Calculated properties

crystal; system; method; remark; Ga 1s binding energy shift without final-state effects, relative to the Ga average in the defect-free film [eV]; Ga 1s binding energy shift without final-state effects, relative to the same atom in the absence of the defect [eV]
Ga2O3 with an amorphous structure; "Ga atom (bonded to 5 O; 3.78 Å from the defect) at an O vacancy (charge +2; the missing O was bonded to 3 Ga; nearest metals Ga at 1.7 Å, Ga at 2.1 Å, Ga at 2.8 Å, Ga at 3.1 Å and Ga at 3.6 Å)"; r²SCAN; "not checked against measurements; a learned potential made the glass; includes a lasting rearrangement of the glass; without the cell's charged background, about 0.2 eV higher per unit of positive charge; with the core hole its sign may differ"; -0.14; 0.18
amorphous Ga-Zn mixed oxide with a molar Ga-to-Zn ratio of 5:1; "Ga atom (bonded to 4 O; to 5 O without the defect; 2.06 Å from the defect) at an O vacancy with one H 2.9 Å away (charge -1; as H on metal; the missing O was bonded to 3 Ga; the metals nearest to the vacant site are Ga at 1.5 Å, Ga at 1.6 Å, Ga at 2.1 Å, Ga at 3.1 Å and Ga at 3.5 Å)"; r²SCAN; "not checked against measurements; a learned potential made the glass; metals trap two of the electrons; without the cell's charged background, about 0.2 eV higher per unit of positive charge; with the core hole its sign may differ"; 0.26; -0.09
amorphous In-Ga oxide (In:Ga = 1:2); "Ga atom (with a share of the trapped electrons; neighbours O at 1.88, 1.92 and 1.93 Å; nearest metal Ga at 2.53 Å; 2.83 Å from the defect) at interstitial H (charge -1; as a hydroxyl; nearest metals Ga at 2.5 Å, Ga at 2.6 Å, In at 2.6 Å, Ga at 2.8 Å and In at 2.8 Å)"; r²SCAN; "not checked against measurements; a learned potential made the glass; metals trap two of the electrons, and in HSE06 such forms are almost never as stable as charge +1; includes a lasting rearrangement of the glass; without the cell's charged background, about 0.2 eV higher per unit of positive charge; with the core hole its sign may differ"; 0.24; -0.04
amorphous Ga-Zn mixed oxide with a molar Ga-to-Zn ratio of 2:1; "Ga atom (bonded to 4 O; 3.57 Å from the defect) at interstitial H (charge -1; as H on metal; nearest metals Ga at 1.6 Å, Ga at 2.5 Å, Ga at 2.9 Å, Ga at 3.0 Å and Ga at 3.2 Å)"; r²SCAN; "not checked against measurements; a learned potential made the glass; usually not the lowest form at this charge; without the cell's charged background, about 0.2 eV higher per unit of positive charge; with the core hole its sign may differ"; 0.47; 0.03